DFT results

1. Zn2AlNO2 (space group #36): r2SCAN0 theoretical widest gap near the Fermi level 4.324 eV, theoretical gap between filled and empty levels 4.324 eV